Compound	Symmetry	Functional	Formation energy per atom [eV per atom]
LaYSc2Au4Al4	C2/m	DFT-r2SCAN	-0.84